First-principles data

When SiHCl3_ads → SiHCl2_ads + Cl_ads on silicon-terminated TiSi2(111) with the C54 structure is calculated with optB88-vdW//rev-vdW-DF2 (remark: not checked against measurements; an adsorbed state has a lower form, perhaps behind a barrier; a pose with a barely broken bond is lower), the reaction energy relative to isolated adsorbed species, without coadsorbate interactions is -0.42 eV.
When aluminum arsenide (space group F-43m) (in shear on (111) along [11-2], other stresses relaxed) is calculated with r2SCAN, the shortest Al–As bond length at peak stress among bonds present in the unstrained crystal is 2.44 Å and the d_max(Al–As) at peak stress over pairs that are neighbors at zero strain is 2.54 Å.
When the reaction Al-O + NH3 → Al-NH2 + H-O of one molecule with one Al-O bond in a-Zr2Al2O7 (at one 1.85 Å bond picked as typical, with the attacked Al bonded to 6 O, and the leaving O to 2 Al and 1 Zr at angles of 111° and 114° to the bond) is calculated with transition-state theory on r2SCAN+rVV10 (remark: not checked against measurements; a learned potential made the glass; other bonds change too; the attacked bond doesn't fully break; no tunnelling or back reaction), the log10(A/s⁻¹) at 25 °C (ZPE term included in A) is 14.1, the log10(A/s⁻¹) at 400 °C (ZPE term included in A) is 13.6 and the log10(A/s⁻¹) at 900 °C (ZPE term included in A) is 13.5.
When an Ru-atom interstitial in amorphous SiCN:H film material with hydrogen concentration of 21 at.% (charge +4, mean over cells' lowest sites) is calculated with r2SCAN (remark: the glass is a bond-switching model; the guest binds to a flaw of the glass in some cells; charge or spin leaves the guest in some cells), the Q_B(Ru) is 0.12 e and the N↑ − N↓ is 1 μB.
We ran RPBE//rev-vdW-DF2 on a (10-11) slab of niobium disilicide (space group P6422) (outer planes as cut: NbSi/Si/Si2/Si at depths of 0.0/0.5/1.2/1.8 Å) (remark: not checked against measurements) and found that its γ_surf (at mid-range chemical potentials) is 2.03 J m-2.
When a 2-atom W cluster on chlorinated monoclinic HfO2(-111), with 2.3 terminal Cl and 6.9 bridging Cl per nm² (lowest form found, including any reaction with the surface) is calculated with rev-vdW-DF2 (remark: the same calculation in r2SCAN+rVV10 missed its lab check; may include a change of the surface itself; it reacts with the surface, and a lower structure may well be missing), the cluster binding energy per atom vs. separated adatoms on the surface (positive = bound) is 0.52 eV, the formation energy per metal atom (reference: bulk metal) is 4.06 eV and the cohesive energy per atom of the adsorbed cluster, including its bonding to the surface, vs. free atoms (positive = bound) is 4.68 eV.
When an N atom (bonded to 2 C) of intact adsorbed 1,2,4-triazole on amorphous Al2O3 bearing 7.2 OH groups per square nanometer (coverage 0.90 per nm²) is calculated with r2SCAN ΔSCF on r2SCAN+rVV10 geometries (remark: not checked against measurements; one small patch, and a learned potential made the glass; the surface is metastable, as it has a lower form), the core-level N 1s binding-energy shift (relative to N bonded to 2 C in gaseous triazole) is -0.15 eV, the initial-state part of the N 1s shift (relative to N bonded to 2 C in gaseous triazole) is 0.73 eV and the final-state (screening) part of the N 1s shift (relative to N bonded to 2 C in gaseous triazole) is -0.88 eV.
When an ordered monolayer of the sulfonic acid C10H5F17O3S (R-SO3H → RSO3* + H*, R = 1H,1H,2H,2H-perfluorodecyl, H* on a surface anion) on bare monoclinic WO3(001) (3.69 molecules per nm², 2 per cell) is calculated with rev-vdW-DF2 (remark: this kind of calculation missed its lab check; such changes were mostly too negative; protons moved, so the layer isn't quite the equation's product), the surface-dipole contribution to the work function change on coating (vacuum-level step, no band bending) is 0.13 eV.
We ran scalar-relativistic CCSD(T) on an isolated neutral S–Rh atom pair (lowest electronic state found, spin-unrestricted) (remark: unlike r2SCAN's) and found that its N_α − N_β at R = 0.9 Å is 1, its N_α − N_β at R = 1.4 Å is 1 and its N_α − N_β at R = 1.5 Å is 1.
When hydrogen interstitial (H_i) in low-density amorphous InGaZnO4, density 5.53 g/cc (168-atom sample no. 7) is calculated with r2SCAN (remark: a learned potential made the glass; not checked against measurements; the RPA puts such levels lower in energy), the E_c − E(+1/-1) between the ground-state sites of the two charge states (q = -1: hydride only) is -0.70 eV and the +1/-1 transition level depth below the conduction band edge, from the global-minimum site of each charge state is -0.43 eV.
When a Zn atom (bonded to 4 O at 1.90 to 2.04 Å) in amorphous oxide of In and Zn in the atomic ratio 1:1 (defect-free, quenched sample 1) is calculated with HSE06 on r2SCAN geometries (remark: such values missed their lab check; a learned potential made the glass), the zinc-67 quadrupolar coupling C_Q is -26.6 MHz.
When the gas-phase dissociative ionization e⁻ + ScCl2(NEtMe) → ScCl(NEtMe) + Cl⁺ + 2 e⁻ is calculated with PBE0-D3(BJ)//ωB97X-D3(BJ) (remark: not checked against measurements), the thermochemical onset at 0 K is 18.24 eV.
When an O atom (bonded to 1 In, 1 Ga and 1 Zn at 1.83 to 2.11 Å) in a-InGaZnO (In:Ga:Zn = 1:4:1) (defect-free, quenched sample 1) is calculated with HSE06 on r2SCAN geometries (remark: such values missed their lab check; a learned potential made the glass), the ¹⁷O C_Q is 5.35 MHz.
We ran rev-vdW-DF2//r2SCAN+rVV10 on the reaction [C8H17O3P]H* + MoCl5 → [C8H17O3P]MoCl4* + HCl at a full inhibitor layer of octylphosphonic acid (bound by OctPO3H2 + NH2* → PC8H18O3* + NH3; 4.3 per nm²), less one molecule per cell, on amorphous Si3N4 with 4.3 NH2 and 4.3 NH per 100 Å² of surface (1.16 nm² cell) (remark: not checked against measurements; a chelated product may be lower; its edge-sharing tetrahedra may be unusually reactive; one patch of a glass that a learned potential made; the reference layer relaxed to a lower form; the separated products may be too high; the slab has a lower form) and found that its reaction energy between isolated reactants and isolated products is 0.73 eV.
We ran r2SCAN ΔSCF on r2SCAN+rVV10 geometries on an N atom (bonded to 2 C, and to Al and Ru of the surface) of intact adsorbed pyridine on bare RuAl (110) substrate (coverage 1.00 per nm²) (remark: its lab check passed, but had no case like this) and found that its N 1s BE (vs. E_F, one-point calibration to experiment) is 398.35 eV.
When a Mn_Si center in 4H-silicon carbide (4H polytype, charge -2, spin 5/2, on the hexagonal site of Si, about C3v symmetry, nucleus: Si with 4 C at 1.82 to 1.90 Å, 3.08 Å from the atom with the most spin, mean of 3 alike) is calculated with r2SCAN on HSE06 geometries (remark: the isotropic part lacks core polarization), the isotropic hyperfine constant a(²⁹Si) is -5.54 MHz and the ²⁹Si dipolar hyperfine coupling T (A∥ = a_iso + 2T) is -0.45 MHz.